When the Ni_C defect in cubic diamond (carbon) (charge -2, spin 1, about C3v symmetry, nucleus: C with 4 C at 1.52 to 1.55 Å, 3.97 Å from the atom with the most spin, mean of 3 alike) is calculated with DD-PBE0 on HSE06 geometries, the isotropic HFCC for ¹³C is 5.68 MHz, the dipolar part of the ¹³C hyperfine interaction, (A∥ − A_iso)/2 is 0.71 MHz and the Voronoi atomic spin population ρ is 0.009 electrons.
We ran DD-PBE0 on HSE06 geometries on the Ru_Si defect in 3C-carborundum (F-43m, no. 216) (3C polytype, charge +1, spin 1/2, about D2d symmetry, nucleus: C with 4 Si at 1.88 to 1.89 Å, 3.63 Å from the atom with the most spin, mean of 4 alike) and found that its isotropic HFCC for ¹³C is 2.33 MHz, its dipolar part of the ¹³C hyperfine interaction, (A∥ − A_iso)/2 is 0.93 MHz and its Voronoi atomic spin population ρ is 0.005 electrons.